Computed values

monoclinic AuCoS₂ (C2/c, #15) / DFT-PBEsol / cell parameter a: 13.82 Å / length of lattice vector b: 3.320 Å / lattice parameter c: 5.804 Å / crystallographic density Dx: 8.302 g/cm3 / average nearest-neighbor distance: 2.230 Å / ∠(a, c) of the conventional cell: 105.9 deg
hexagonal Sr₂PtCu (P6₃/mmc, #194), -1.5% biaxial strain in the (0001) plane / DFT-r2SCAN / cell parameter a: 4.298 Å / lattice parameter c: 15.73 Å / crystallographic density Dx: 5.727 g/cm3 / average nearest-neighbor distance: 2.825 Å / shortest Pt–X distance (X in the first shell): 2.481 Å / maximum first-shell Pt–neighbour separation r_max: 2.481 Å